DFT results

1. Cu₂Cr₃AsS₈ [R-3m]: DFT-r2SCAN electronic density of states near the Fermi level (within about 0.4 eV) 0.373 states/eV per atom, DOS spin polarization near EF 32.18 %, maximum site-projected spin moment 2.785 Bohr magnetons
2. WCoNi₂ [I-4m2], neutral Ni vacancy defect (VNi) (site 1 of 2), simulation box of 32 atoms: DFT-PBEsol electronic density of states near the Fermi level (within about 0.4 eV) 0.791 states/eV per atom
3. Au5In3 [Cmcm], neutral H interstitial, 32-atom cell: DFT-r2SCAN electronic density of states near the Fermi level (within about 0.4 eV) 0.305 states/eV per atom
4. Pd₄Au [Immm]: vdW-DF-cx electronic density of states near the Fermi level (within about 0.4 eV) 1.562 states/eV per atom
5. Hf₂TaS₄Se₂ [P-3m1], Cl dopant on a S site (ClS) (site 2 of 2), 1 in every 16 substituted: DFT-r2SCAN electronic density of states near the Fermi level (within about 0.4 eV) 0.321 states/eV per atom
6. Sc₅SiS₅ [C2/m]: DFT-PBEsol electronic density of states near the Fermi level (within about 0.4 eV) 0.210 states/eV per atom, polycrystalline shear modulus in the Voigt-Reuss-Hill approximation 57.53 GPa, Young's modulus (Voigt–Reuss–Hill average) 140.6 GPa, Hill-averaged Poisson ratio 0.222, longitudinal sound speed in the polycrystalline material 7.000 km s⁻¹, polycrystalline transverse sound velocity 4.186 km s⁻¹
7. WTi2IrO8 [Cmm2], neutral O vacancy (site 3 of 4), 24-atom cell: DFT-r2SCAN electronic density of states near the Fermi level (within about 0.4 eV) 0.112 states/eV per atom
8. AgGa₆ [P4/mmm]: DFT (LDA) electronic density of states near the Fermi level (within about 0.4 eV) 0.352 states/eV per atom
9. Rh₂ZnGe [Fm-3m]: DFT-HSE06 electronic density of states near the Fermi level (within about 0.4 eV) 0.330 states/eV per atom
10. BaRh₂Zn [R-3m]: DFT-PBEsol electronic density of states near the Fermi level (within about 0.4 eV) 0.739 states/eV per atom, polycrystalline shear modulus in the Voigt-Reuss-Hill approximation 30.19 GPa, Young's modulus (Voigt–Reuss–Hill average) 80.49 GPa, elastic modulus C11 199.8 GPa, elastic modulus C12 84.97 GPa, elastic modulus C13 22.70 GPa
11. Fe2P-type Pd₂Ge: DFT-r2SCAN electronic density of states near the Fermi level (within about 0.4 eV) 0.242 states/eV per atom
12. Mg₅Ta₃N₈ [R-3m], neutral Mg vacancy defect (VMg) (site 2 of 3), simulation box of 32 atoms: SCAN+rVV10 electronic density of states near the Fermi level (within about 0.4 eV) 0.001 states/eV per atom
13. CaMg₆Cu₆ [P6/mmm], neutral Mg vacancy defect (VMg) (15-fold site), simulation box of 39 atoms: DFT-HSE06 electronic density of states near the Fermi level (within about 0.4 eV) 0.368 states/eV per atom
14. HfTaS₂Se₂ [Cm]: DFT-r2SCAN electronic density of states near the Fermi level (within about 0.4 eV) 0.323 states/eV per atom
15. CaSn₂ [R-3m], In dopant on a Sn site (InSn) (6-fold site), 1 in every 16 substituted: rev-vdW-DF2 electronic density of states near the Fermi level (within about 0.4 eV) 0.165 states/eV per atom
16. Ti₃TaMo₈ [Immm]: optB88-vdW electronic density of states near the Fermi level (within about 0.4 eV) 0.751 states/eV per atom
17. TaIr₇ [Fm-3m], neutral Ta antisite on the Ir site (TaIr) (next to 12 Ir), simulation box of 32 atoms: DFT (LDA) electronic density of states near the Fermi level (within about 0.4 eV) 0.765 states/eV per atom
18. MnRuBi₄ [P2/m]: DFT-r2SCAN electronic density of states near the Fermi level (within about 0.4 eV) 0.492 states/eV per atom, DOS spin polarization near EF 6.55 %, maximum site-projected spin moment 3.948 Bohr magnetons
19. HfZr₂Cr₂N₅ [C2/m]: r2SCAN-L electronic density of states near the Fermi level (within about 0.4 eV) 0.353 states/eV per atom, DOS spin polarization near EF 6.30 %, maximum site-projected spin moment 2.651 Bohr magnetons
20. rock-salt LaS [Fm-3m]: DFT-PBEsol electronic density of states near the Fermi level (within about 0.4 eV) 0.493 states/eV per atom
21. MnPt₇ [I4/mmm], Mg dopant on a Mn site (MgMn), 1 in every 4 substituted: DFT-r2SCAN electronic density of states near the Fermi level (within about 0.4 eV) 0.981 states/eV per atom, DOS spin polarization near EF -0.76 %, maximum site-projected spin moment 4.287 Bohr magnetons
22. TiCoAl₅ [P4/mmm]: DFT-PBEsol electronic density of states near the Fermi level (within about 0.4 eV) 0.426 states/eV per atom
23. TaMo4S6Se4 [Cm]: r2SCAN+D3(BJ) electronic density of states near the Fermi level (within about 0.4 eV) 0.231 states/eV per atom
24. Ba₂IrGaN [P4/mmm], O dopant on a N site (ON), with 25% oxygen: DFT-HSE06 (remark: doubtful: the cells may differ in a second way, such as a distortion that only some of them made, so their differences needn't come from the stated change) electronic density of states near the Fermi level (within about 0.4 eV) 0.464 states/eV per atom